Task: estimate the PBEsol at r2SCAN's lattice result for the (Vac_O–Al_Sc) defect complex in cubic Sc2O3 (space group Ia-3, No. 206) (charge +2, C1 symmetry, atom: the defect's Al, with 5 O as neighbours) (remark: the structure may be metastable in r2SCAN).
Answer: largest wavenumber from the one-atom partial Hessian (rest of the lattice frozen) 446 cm-1

Task: estimate the r2SCAN ΔSCF on r2SCAN+rVV10 geometries result for a Cl atom (in Cl3Hf; bonded to Hf) of the adsorbed product of the step HfCl4 → HfCl3* + Cl* on clean Ta(110) surface (coverage 0.81 per nm²) (remark: not checked against measurements; the product may have lower forms).
Answer: Cl 2p3/2 BE shift, initial-state part (adsorbate-free surface WF added, reference: Cl bonded to Hf in gas-phase HfCl4) -0.21 eV

Task: estimate the r2SCAN result for GaN (P63mc) with Hf on 1.39% of the Ga sites (6.1×10²⁰ cm⁻³) (periodic array of neutral dopants, at the undoped r2SCAN lattice, no spin-orbit coupling) (remark: not checked against measurements).
Answer: εF − εc for rigid undoped-host bands at matched electron concentration 0.968 eV and rigid-band DOS at EF of the host at the same n-type carrier concentration 1.3e+21 per eV per cm³

Q: What does HSE06 give for the (Ti_Zr–La_Zr) defect complex in monoclinic ZrO2 (space group P2_1/c, No. 14) (charge 0, spin 1/2, about C1 symmetry, nucleus: O with 3 Zr at 2.06 to 2.14 Å, 2.68 Å from the atom with the most spin) (remark: a lower, rearranged state exists; the sign means little, as η is near 1)?
A: The electric quadrupole interaction constant eQV_zz/h of O-17 is -0.57 MHz and the η_EFG is 0.92.

Q: What does HSE06 give for the point defect Cu_Ge in Ge (at the measured lattice, charge 0, spin 1/2, about Cs symmetry, nucleus: Ge with 1 Cu at 2.36 Å and 3 Ge at 2.43 to 2.48 Å, 2.36 Å from the atom with the most spin, mean of 2 alike) (remark: probably depends on the cell's size; sensitive to the k-mesh; rough, as it's sensitive to the k-mesh; the isotropic part lacks core polarization)?
A: The isotropic component of the germanium-73 hyperfine tensor is -43.3 MHz and the ⁷³Ge dipolar hyperfine constant T (A∥ = a_iso + 2T) is -7.96 MHz.

Q: What does r2SCAN+rVV10 give for the reaction Ca-O + NH3 → Ca-NH2 + H-O of one molecule with one Ca-O bond in amorphous CaMgSi2O6 (at one 2.44 Å bond picked as typical, with the attacked Ca bonded to 5 O, and the leaving O to 1 Si, 1 Mg and 2 Ca at angles of 90°, 95° and 123° to the bond) (remark: this method missed its lab check on reaction energies; a learned potential made the glass; other bonds change too; the search is unsure in glasses with a metal)?
A: The G(products) − G(reactants) at 25 °C with each gas at 1 bar is 2.03 eV, the G(products) − G(reactants) at 400 °C with each gas at 1 bar is 2.65 eV and the G(products) − G(reactants) at 900 °C with each gas at 1 bar is 3.42 eV.

Task: estimate the RPBE result for Sb transport along the coincidence interface of Rh(111) with α-Al2O3(0001), Al-terminated (matched at 3:1 surface cells, rotated by 30°, Al2O3 strained by -2.2% and -2.2%) (remark: the same calculation in r2SCAN missed its lab check; an idealized interface; the cell's two interfaces act on each other across the thin layer).
Answer: energy of Sb in the substitutional position above its ground-state configuration there 0.00 eV and ΔE(Sb_Rh–V_Rh) vs. the lowest-energy Sb configuration there 0.42 eV

Task: estimate the r2SCAN with semicore states result for an O atom (bonded to 3 Ga at 1.82 to 2.00 Å) (the 2nd highest in coupling of 3 such) in amorphous form of Ga2O3 (defect-free, quenched sample 8) (remark: such values missed their lab check; a learned potential made the glass).
Answer: ¹⁷O quadrupole coupling C_Q (eQV_zz/h) 4.82 MHz